Calculated properties

| Crystal | Theory | Remark | Result |
|---|---|---|---|
| amorphous Ti91Zr9 oxide | r²SCAN+rVV10 | a learned potential made the glass | density ρ 4.149 g/cm³; Young modulus 126 GPa; mean number of nearest neighbours around a cation 5.87; average bond distance 1.971 Å; energy of formation from the elements -3.32 eV atom⁻¹ |
| non-crystalline iron-cobalt-aluminum-boron (39 at.% Fe, 31 at.% Co, 10 at.% Al and 20 at.% B) | DFT-r2SCAN | a learned potential made the glass | density ρ 7.167 g/cm³; mean coordination number (MCN) 12.2; average bond distance 2.458 Å; energy of formation from the elements -0.0572 eV atom⁻¹ |
| amorphous Fe70P25Co5 | DFT-r2SCAN | a learned potential made the glass | density ρ 7.087 g/cm³; mean coordination number (MCN) 12.0; average bond distance 2.544 Å; energy of formation from the elements -0.161 eV atom⁻¹ |
| glassy Si23.4Zn14.9O61.7 | r²SCAN+rVV10 | a learned potential made the glass | density ρ 3.183 g/cm³; Young modulus 64.0 GPa; mean number of nearest neighbours around a cation 4.02; average bond distance 1.762 Å; energy of formation from the elements -2.52 eV atom⁻¹ |